## AuSbSe (Pca2$_1$)
HSE06 results
theoretical band-gap energy: 0.72 eV

## Ge3P4 (P-43m)
r²SCANh results
theoretical band-gap energy: 0.86 eV

## Ga$_2$Se$_5$ (C2/c)
HSE06+D3 results
theoretical band-gap energy: 2.16 eV

## Rh3In2S2 (R-3m)
r²SCAN+rVV10 results
theoretical band-gap energy: 0.00 eV